First-principles data

[PET-OMAD-S (machine-learned potential)] hexagonal Sc3CuIn2Al3 in P-62m: shear modulus (Hill average) = 46.87 GPa, Young's modulus (Hill average) = 118.0 GPa, elastic constant C11 = 127.9 GPa, elastic constant C12 = 58.38 GPa, elastic constant C13 = 56.48 GPa, elastic constant C33 = 135.7 GPa
[B3PW91] trigonal ordered CdS0.75Te0.25 in P3m1: theoretical band gap = 1.1 eV
[r2SCAN meta-GGA] orthorhombic LaCN2F in Cmcm: static permittivity = 14
[HSE06 hybrid DFT] tetragonal Sr2PdLiN in P4/mmm (remark: doubtful): theoretical band gap = 0.2 eV
[MS-B86bl] BaCuZnAs2 in I-4m2: volume = 22 Å³/atom
[HSEsol] trigonal GaAl2P3 in P3m1, at 1.5 GPa: theoretical smallest direct gap = 3.033 eV
[DFT (PBEsol)] TaWMo2Si8 in Pmmm: volume = 14 Å³/atom
[DFT (PBEsol)] tetragonal AgInCl4 in I-4: elastic constant C33 = 9.32 GPa, elastic constant C44 = 3.92 GPa, Poisson's ratio (Hill average) = 0.279, longitudinal speed of sound in a polycrystal = 1.449 km/s, transverse speed of sound in a polycrystal = 0.802 km/s, elastic Debye temperature = 85.23 K
[PET-OMat-S (machine-learned potential)] Cu5NiSn2 in I4/mmm: energy of formation = 0.0 eV/atom
[CHGNet 0.3.0 (machine-learned potential)] tetragonal ordered Ga0.75Al0.25N in I-42m, -3% uniaxial strain along [001]: volume = 11 Å³/atom
[N12] rhombohedral HfMn3CuZn in R3m: energy of formation = -0.1 eV/atom
[DFT (PBEsol)] tetragonal ScAu2NiB in P4/mmm: density of states within about 0.2 eV of the Fermi level = 0.576 states/eV per atom, elastic constant C11 = 293.2 GPa, elastic constant C12 = 99.79 GPa, elastic constant C13 = 93.87 GPa, elastic constant C33 = 255.4 GPa, elastic constant C44 = 17.80 GPa
[HSEsol] ScCuIn in P63/mmc: volume = 18 Å³/atom
[DFT (PBEsol)] rhombohedral Sc2Fe3Ir in R-3m: density of states within about 0.2 eV of the Fermi level = 0.955 states/eV per atom, spin polarisation near the Fermi level = -2.63 %, shear modulus (Hill average) = 69.94 GPa, Young's modulus (Hill average) = 181.8 GPa, elastic constant C11 = 232.4 GPa, elastic constant C12 = 94.32 GPa
[MVS] monoclinic Ra2Mg4Se3S3 in C2: hole mass (harmonic mean over directions) = 0.513 m_e
[HSE06 hybrid DFT] Zr3Si3N8 in R-3m: volume = 11 Å³/atom